DFT results

We ran DD-PBE0 on HSE06 geometries on manganese on the gallium site paired with beryllium on the gallium site in wurtzite gallium nitride [P63mc] (charge -1, spin 2, about Cs symmetry, nucleus: Ga with 4 N at 1.95 to 1.96 Å, 3.18 Å from the atom with the most spin) (remark: the isotropic part lacks core polarization) and found that its isotropic ⁶⁹Ga hyperfine coupling a is 10.3 MHz and its axial ⁶⁹Ga hyperfine coupling b (A∥ = a + 2b) is 0.72 MHz.